DFT results

Crystal & Symmetry & System & Method & Result \\
\hline
Co$_{7}$Hf$_{4}$Ge$_{6}$ & Im-3m & neutral $\mathrm{V_{Co}}$ (4-fold site), 34-atom cell & LAK & density of states within about 0.4 eV of the Fermi level 0.449 states/eV per atom \\
Zr$_{3}$Hf & Imm2 & - & GGA-PBE & density of states within about 0.4 eV of the Fermi level 1.065 states/eV per atom; Drude plasma energy (mean over directions) 3.846 eV; resistivity times mean free path, ρλ (mean over directions) 14.62 10⁻¹⁶ Ω m²; energy of mixing from Hf and Zr in the P63/mmc structure 1.466 meV/atom \\